Simulation summary

When Al2GeTe (space group I-42d) is calculated with the study of doping limits (r²SCAN, against HSE06's band edges), the n-type doping limit below the conduction-band bottom is 0.28 eV, the p-type doping limit above the valence-band top is 0.21 eV and the higher doping limit is 0.28 eV.
We ran the study of doping limits (r²SCAN, against HSE06's band edges) on chalcopyrite magnesium silicon phosphide and found that its n-type doping limit below the conduction-band bottom is -0.44 eV, its p-type doping limit above the valence-band top is 0.29 eV and its higher doping limit is 0.29 eV.
When MgGaAlTe4 (space group I-4) is calculated with the study of doping limits (r²SCAN, against HSE06's band edges), the n-type doping limit below the conduction-band bottom is 0.52 eV and the p-type doping limit above the valence-band top is 0.72 eV.
We ran the study of doping limits (r²SCAN, against HSE06's band edges) on tetragonal SrAl2Te4 (space group P4/nbm) and found that its n-type doping limit below the conduction-band bottom is 0.08 eV, its p-type doping limit above the valence-band top is 0.21 eV and its lower doping limit is 0.08 eV.
When orthorhombic Ce5Zr3O16 (space group C222) is calculated with the study of doping limits (r²SCAN, against HSE06's band edges), the n-type doping limit below the conduction-band bottom is -0.65 eV and the p-type doping limit above the valence-band top is 1.71 eV.
When Ag2CdSnSeS3 (space group Cm) is calculated with the study of doping limits (r²SCAN+rVV10, against HSE06's band edges), the n-type doping limit below the conduction-band bottom is 0.085 eV and the p-type doping limit above the valence-band top is 0.37 eV.
When Cu3PS4 (space group Pmn21) is calculated with the study of doping limits (r²SCAN, against HSE06's band edges), the n-type doping limit below the conduction-band bottom is 1.071 eV and the p-type doping limit above the valence-band top is -1.14 eV.
We ran the study of doping limits (r²SCAN+rVV10, against HSE06's band edges) on orthorhombic BaCuScS3 (space group Cmcm) and found that its n-type doping limit below the conduction-band bottom is 0.193 eV and its p-type doping limit above the valence-band top is -0.62 eV.
When tetragonal Al2GeSe (space group I-42d) is calculated with the study of doping limits (r²SCAN, against HSE06's band edges), the n-type doping limit below the conduction-band bottom is 0.29 eV, the p-type doping limit above the valence-band top is 0.37 eV and the higher doping limit is 0.37 eV.
When K2NiF4-type rubidium tetrafluorozincate (space group I4/mmm) is calculated with the study of doping limits (r²SCAN, against HSE06's band edges), the n-type doping limit below the conduction-band bottom is 0.99 eV.
We ran the study of doping limits (r²SCAN+rVV10, against HSE06's band edges) on chalcopyrite LiInTe2 (space group I-42d) and found that its n-type doping limit below the conduction-band bottom is 0.47 eV, its p-type doping limit above the valence-band top is 0.39 eV and its lower doping limit is 0.39 eV.
When monoclinic Be2Sn2SbP3 (space group C2) is calculated with the study of doping limits (r²SCAN, against HSE06's band edges), the n-type doping limit below the conduction-band bottom is 0.13 eV and the p-type doping limit above the valence-band top is -0.38 eV.
We ran the study of doping limits (r²SCAN, against HSE06's band edges) on stannite copper cadmium tin selenide (space group I-42m) and found that its n-type doping limit below the conduction-band bottom is -0.04 eV, its p-type doping limit above the valence-band top is 0.16 eV and its higher doping limit is 0.16 eV.
We ran the study of doping limits (r²SCAN, against HSE06's band edges) on CaAl2Si2-type BaMg2As2 and found that its n-type doping limit below the conduction-band bottom is -0.68 eV and its p-type doping limit above the valence-band top is -0.06 eV.
We ran the study of doping limits (r²SCAN, against HSE06's band edges) on orthorhombic ErWB4 (space group Pbam) and found that its n-type doping limit below the conduction-band bottom is -0.97 eV and its p-type doping limit above the valence-band top is -1.21 eV.
When triclinic SrWN3 (space group P1) is calculated with the study of doping limits (r²SCAN+rVV10, against HSE06's band edges), the n-type doping limit below the conduction-band bottom is -0.53 eV and the p-type doping limit above the valence-band top is 1.40 eV.